Simulation summary

## amorphous In-Ga-Zn-O (In:Ga:Zn = 10:1:1), O atom (bonded to 4 In; to 3 In without the defect; 2.98 Å from the defect) at an O vacancy holding two H (charge +2; as one H on metal and a hydroxyl; the missing O was bonded to 2 In and 1 Ga; nearest metals Ga at 1.8 Å, In at 2.0 Å, In at 2.3 Å, In at 3.2 Å and In at 3.5 Å)
DFT-r2SCAN results
remark: not checked against measurements; a learned potential made the glass; without the cell's charged background, about 0.2 eV higher per unit of positive charge; with the core hole its sign may differ
initial-state chemical shift of the O 1s binding energy from its mean in the defect-free film: 0.20 eV
change in the atom's initial-state O 1s binding energy on introducing the defect: 0.54 eV

## In-site-doped In2O3 (Ia-3) with [Ti]/([Ti] + [In]) = 1.56% (4.8×10²⁰ cm⁻³), neutral impurity under periodic boundary conditions, site surrounded by 6 O, site-symmetry group 2, cell held at the undoped r2SCAN lattice, without spin-orbit coupling
LAK on r2SCAN geometries results
remark: not checked against measurements; another form is close in energy, and other methods may prefer it
free electrons per dopant: 1

## the aqueous conversion of [Ta(C6H6NO6)(OH)2(H2O)] (pentagonal bipyramidal, singlet, ligand bound by 1 amine N and 3 carboxyl O) to [Ta(C6H6NO6)(OH)2] (octahedral, singlet, ligand bound by 1 amine N and 3 carboxyl O), balanced by liquid water; ligand, in any protonation state: nitrilotriacetate
LC-ωPBE-D3(BJ)/SMD//B3LYP-D4 with no outer waters results
remark: not checked against measurements
standard ΔG at 25 °C: 8.6 kJ mol⁻¹

## amorphous In2O3, O atom (bonded to 4 In; 3.77 Å from the defect) at two interstitial H from a split H2 (charge 0; as one H on metal and a hydroxyl; the metals nearest to either H are In at 1.7 Å, In at 2.7 Å, In at 2.8 Å, In at 2.9 Å and In at 3.2 Å)
LAK on r2SCAN geometries results
remark: such values missed their lab check; a learned potential made the glass; includes a lasting rearrangement of the glass
¹⁷O quadrupole coupling constant (C_Q): -1.58 MHz

## O vacancy with added 2 H near the interface of HfO2/SiO2 on Si(001), d = 0.1 Å from interface 1 (upper Si(001)/a-SiO2 interface) into amorphous SiO2
DFT-HSE06 results
remark: one site in one model; not checked against measurements
binding energy (positive if bound) relative to 2 separate atoms of interstitial H 6.5 Å into the Si (Fermi level at the VBM of Si): 1.75 eV
binding energy (positive if bound) relative to 2 separate atoms of interstitial H 6.5 Å into the Si (Fermi level at mid-gap of Si): 2.88 eV
binding energy (positive if bound) relative to 2 separate atoms of interstitial H 6.5 Å into the Si (Fermi level at the CBM of Si): 2.65 eV

## amorphous In-Zn oxide (In:Zn = 2:1), O atom (bonded to 3 In and 1 Zn; 3.17 Å from the defect) at an O vacancy with one H 3.3 Å away (charge -1; as H on metal; the missing O was bonded to 3 In and 1 Zn; the metals nearest to the vacant site are In at 1.8 Å, In at 1.9 Å, In at 2.0 Å, In at 3.4 Å and In at 3.5 Å)
LAK on r2SCAN geometries results
remark: such values missed their lab check; a learned potential made the glass; metals trap two of the electrons, and in HSE06 such forms are almost never as stable as charge +1; the sign means little, as η is near 1
¹⁷O quadrupole coupling constant (C_Q): 3.72 MHz

## polar o-Hf0.5Zr0.5O2 with 6.25% of the cations replaced by Sn, (001) layer under equibiaxial strain of 0%, one Hf15Zr15Sn2O64 special quasi-random cell, domain-wall-free polarization reversal through the tetragonal phase
HSE06 on r2SCAN+rVV10 geometries results
remark: not checked against measurements
polarization switching barrier: 55.7 meV per formula unit

## monoclinic ZrO2 [No. 14], Nb–vacancy complex (Nb(Zr)–V(O)), charge +2, spin 1/2, on the O site with 3 Zr at a mean 2.09 Å, about C1 symmetry, nucleus: O with 1 Nb at 1.93 Å and 2 Zr at 2.18 to 2.24 Å, 1.93 Å from the atom with the most spin
DFT-HSE06 results
remark: the sign means little, as η is near 1
quadrupolar coupling constant χ of oxygen-17: 1.65 MHz
quadrupolar asymmetry parameter ηQ: 0.92

## Ir [No. 225], pair of substitutional copper (replacing iridium) and interstitial nitrogen atoms, supercell of 108 sites, d_pair = 1.83 Å, no host neighbors in common, CN(N–Ir) = 3
DFT-r2SCAN results
remark: not checked against measurements
binding energy (positive for attraction): 0.257 eV

## amorphous In-Zn oxide (In:Zn = 1:2), O atom (neighbours Zn at 2.00 Å (which has 3 O), Zn at 2.02 Å (4 O), In at 2.11 Å (4 O), In at 2.31 Å (6 O); 2.66 Å from the defect) at an O vacancy (charge 0; the missing O was bonded to 2 In and 2 Zn; nearest metals In at 1.8 Å, Zn at 1.8 Å, Zn at 2.5 Å, In at 2.7 Å and Zn at 3.1 Å), 1 eV broadening, energy scale calibrated to ZnO's measured peak
r2SCAN with a full core hole results
remark: such values missed their lab check; a learned potential made the glass
E_onset (O K-edge, σ = 0.25 Mb): 531.43 eV
O K-edge XAS centroid (528–548 eV): 538.26 eV
location of the 1st of 2 maxima in the O K-edge absorption cross-section: 534.2 eV
energy of the 2nd of 2 peaks in the O K-edge XANES: 546.0 eV

## step in which adsorbed RuHCl3 and adsorbed H react to give adsorbed RuCl3 and adsorbed H2 on Al/Ru-terminated RuAl(110)
RPBE//rev-vdW-DF2 results
remark: this method puts whole depositions too far uphill
ΔEr (each adsorbed species calculated separately): 0.74 eV

## (001)-oriented polar orthorhombic Hf0.5Zr0.5O2 (space group Pca2_1) between short-circuited tantalum-terminated TaC(111) electrodes, 8 cation planes thick, ordered alloy, rock-salt TaC strained to fit the film, abrupt single-domain model, polarization counted from cubic fluorite, polarized from bottom to top, with one O moved from the film's outermost layer into the electrode at the bottom interface, one per 79 Å², neutral cell, planes counted from the interface that the polarization points away from
r2SCAN+rVV10 results
remark: not checked against measurements
layer-averaged cation Bader charge (cation layer 1): 2.29 e
layer-averaged cation Bader charge (cation layer 2): 2.66 e
layer-averaged cation Bader charge (cation layer 3): 2.67 e
layer-averaged cation Bader charge (cation layer 4): 2.67 e
layer-averaged cation Bader charge (cation layer 5): 2.67 e
layer-averaged cation Bader charge (cation layer 6): 2.67 e

## C_Si defect near the SiO2/4H-SiC(11-20) interface after nitridation of the SiO2, 2.3 Å from interface 1 inside the 4H-SiC, coordinated by 3 C and 1 N
TASK results
remark: one site in one model; one charge is only metastable; the same calculation in HSE06 missed its lab check
(+1/0) charge transition level above the VBM of 4H-SiC: -0.50 eV
(-1/-2) charge transition level above the VBM of 4H-SiC: 3.07 eV

## Mo diffusion along the Σ13 (31-40)[0001] symmetric tilt grain boundary in hcp Ru
DFT-PBEsol results
remark: the same calculation in r2SCAN missed its lab check
relative stability of substitutional Mo (energy above the lowest-energy Mo state there): 0.00 eV
E(Mo_Ru + V_Ru pair) − E(most stable Mo state there): 1.51 eV
energy difference between the Mo interstitial or interstitialcy and the most stable state of Mo there: 2.26 eV

## wurtzite AlN [P63mc], C on N's site next to Mg on Al's site, charge -1, spin 1/2, about C3v symmetry, nucleus: N with 3 Al at 1.84 to 1.86 Å and 1 Mg at 2.01 Å, 3.34 Å from the atom with the most spin, mean of 3 alike
DFT-HSE06 results
integrated p spin density inside the atomic PAW sphere: 0.016 electrons

## an O vacancy near the interface of amorphous ZrO2 on amorphous Al2O3, 5.2 Å into the amorphous Al2O3 from interface 1, at a site bonded to 3 Al
TASK results
remark: one site in one model; a metastable level in HSE06; a nearby site is lower; a lower state of another sort isn't counted; a lower structure may be missing; the same calculation in HSE06 missed its lab check
(+2/+1) charge transition level above the VBM of amorphous ZrO2: 2.35 eV

## 4H-SiC [No. 186], B–Mg complex (B(Si)–Mg(Si)), kk configuration on Si sites, total magnetic moment 2 μ_B for q = +1 and 3 μ_B for q = 0
HSE06 + one-dimensional multiphonon theory results
remark: the spin is unsure; a lower electronic state was found; such values missed their lab check badly, and real capture can be far faster
direct MPE hole capture cross section at 300 K (initial charge 0): 1.3e-14 cm²
direct MPE hole capture cross section at 150 K (initial charge 0): 1.4e-14 cm²
direct MPE hole capture cross section at 450 K (initial charge 0): 1.4e-14 cm²
direct multiphonon hole capture coefficient at 300 K for the defect in charge state 0: 1.2e-07 cm³/s
apparent activation energy Eσ for hole capture at charge 0, from the cross-section near 300 K: 0.00 eV

## NbAl3 [No. 139], Y in solid solution, chemical potentials bounded by the elemental phases or spontaneous vacancy formation, competing compounds not considered
optB86b-vdW on r2SCAN geometries results
remark: the same calculation in r2SCAN missed its lab check
activation energy for Al-vacancy-mediated diffusion at equilibrium under Nb-rich conditions, referenced to the most stable site: 2.92 eV
activation energy for Al-vacancy-mediated diffusion at equilibrium under Al-rich conditions, referenced to the most stable site: 5.68 eV

## HCl-modified α-MoO3(010) (10.8 molecules/nm² adsorbed on the bare surface), removal of one surface atom as H2O(g), A = 1.29 nm² per surface cell
rev-vdW-DF2//r2SCAN+rVV10 results
remark: not checked against measurements; a rebuilt layer, which a real surface needn't reach; an upper bound; the slab may be too thin
removal energy of the most easily removed site found, with surface species providing any ligands: 0.61 eV

## amorphous Ga-Zn oxide (Ga:Zn = 1:1), O atom (bonded to 2 Ga and 1 Zn; 2.87 Å from the defect) at an O vacancy holding two H (charge 0; as two H on metals; the missing O was bonded to 2 Ga and 1 Zn; nearest metals Ga at 1.7 Å, Ga at 2.9 Å, Ga at 3.1 Å, Zn at 3.6 Å and Ga at 3.7 Å)
DFT-r2SCAN results
remark: such values missed their lab check; a learned potential made the glass; includes a lasting rearrangement of the glass; the sign means little, as η is near 1
¹⁷O quadrupole coupling constant (C_Q): 4.06 MHz
ηQ: 0.93

## ordered inverse spinel Zn2SnO4 [No. 91], Pd substitutional on Sn, optimal growth conditions for doping, Pd at -0.08 eV and Sn at -3.41 eV on a chemical-potential scale where the pure elements are 0
r2SCAN with HSE06 band edges results
remark: the defect may not keep this charge in a larger cell; not checked against measurements
E_f(q = -2, EF = E_VBM): 7.39 eV

## reaction of adsorbed Si2H6 with adsorbed F to give adsorbed SiH3SiH2 and adsorbed HF on Mo(110) pre-covered with 7.1 F atoms per nm², lateral cell area: 1.12 nm²
harmonic transition-state theory on RPBE//rev-vdW-DF2 results
remark: the layer rearranges into a higher form than its reference, and a lower one may exist; an adsorbate has partly split; an adsorbed state may be short-lived; it may split as it lands; the barrier may be far too high, as the path may not begin at the reactant's lowest pose
log10 k_fwd (s⁻¹ per site, unit coverages) at 200 °C: -12.6
log10 k_fwd (s⁻¹ per site, unit coverages) at 300 °C: -8.0
log10 k_fwd (s⁻¹ per site, unit coverages) at 400 °C: -4.8

## Al7BN8 [No. 8], P substitutional on N, ordered alloy, 2a site coordinated by 1 B and 3 Al at an average distance of 1.83 Å, chemical potentials set to those of the pure elements
r2SCAN with HSE06 band edges results
remark: not checked against measurements
defect formation energy at mid-gap: 4.14 eV
energetically most favorable charge state, Fermi level halfway between VBM and CBM: 0.00 e

## amorphous In-Ga-Zn oxide (In:Ga:Zn = 1:4:1), Ga atom (bonded to 4 O at 1.81 to 1.86 Å), defect-free, quenched sample 8
LAK on r2SCAN geometries results
remark: such values missed their lab check; a learned potential made the glass
quadrupole interaction constant C_Q of the ⁷¹Ga nucleus: 18.0 MHz

## O-covered Rh(111) at a coverage of 12.1 O atoms/nm², starting from the clean surface, removal of one surface atom as Rh(g), A = 0.75 nm² per surface cell
r2SCAN+rVV10 results
remark: not checked against measurements; a rebuilt layer, which a real surface needn't reach; an upper bound; its electronic state is in doubt; r2SCAN+rVV10's magnetism here may be an artefact
removal energy of the most easily removed site found, with surface species providing any ligands: 6.99 eV

## W2N [I41/amd], free-standing 0.43 nm thick (100) film, 2 atomic layers, 300 K, current along [001]
RPBE on rescaled r2SCAN geometries results
remark: not checked against measurements
G_ball/W (ΔEF = -0.2 eV): 5.57 G₀/nm
G_ball/W (ΔEF = -0.1 eV): 5.55 G₀/nm
G_ball/W (ΔEF = +0.1 eV): 4.37 G₀/nm
G_ball/W (ΔEF = +0.2 eV): 3.35 G₀/nm

## the reaction Al(acac)(CH3)* → Al(CH3)* + acac* on Al-terminated Ni2Al3(10-11), acac: acetylacetonate
optB88-vdW//rev-vdW-DF2 results
remark: this method puts whole depositions too far uphill
ΔEr (each adsorbed species calculated separately): 0.29 eV

## Co [No. 194], freestanding 0.79-nm-thick (0001)-oriented thin film, 4 atomic layers thick, top surface covered by an ordered nitrogen overlayer at 9.6 atoms nm⁻², T = 300 K, current ∥ [11-20]
DFT-PBEsol results
remark: not checked against measurements; a lower magnetic state may have been missed
G_ball/W (ΔEF = -0.2 eV): 10.5 G₀/nm
G_ball/W (ΔEF = -0.1 eV): 10.8 G₀/nm
G_ball/W (ΔEF = +0.1 eV): 10.2 G₀/nm
G_ball/W (ΔEF = +0.2 eV): 9.92 G₀/nm

## gas-phase conversion of Nb(NH2)2Cl3 to Nb(NH2)3Cl2 via protonolysis by NH3 with release of HCl
r2SCAN-D4//ωB97X-D3(BJ) results
remark: the same calculation in ωB97M-V missed its lab check on transition metals' reaction enthalpies
enthalpy change from reactants to products at 298 K: 65.2 kJ mol⁻¹

## SiHCl3* → SiCl3* + H* on the Si-terminated tetragonal WSi2(112) surface with 4.0 N(CH3)2/nm² preadsorbed, lateral cell area: 1.24 nm²
RPBE//rev-vdW-DF2 results
remark: the barrier may be too low, as DFT didn't follow the whole path; the reactant is unbound in this method, so this means little
barrier height from the adsorbed reactant to the transition state: 1.35 eV

## single iron atom on the (211) face of tungsten
DFT-PBEsol results
remark: the same calculation in r2SCAN+rVV10 missed its lab check on barriers
lowest hopping diffusion barrier: 0.569 eV
adatom migration barrier for hopping in the second most favorable direction: 1.701 eV
exchange diffusion barrier with a surface atom: 1.877 eV

## α-GaN, Tc substitutional on Ga, charge +1, spin 1/2, about Cs symmetry, nucleus: Ga with 4 N at 1.93 to 1.97 Å, 3.26 Å from the atom with the most spin, mean of 2 alike
PBEsol on HSE06 geometries results
remark: the isotropic part lacks core polarization
isotropic hyperfine parameter a(⁶⁹Ga): 5.78 MHz
⁶⁹Ga anisotropic hyperfine parameter b (A∥ = a + 2b): 1.31 MHz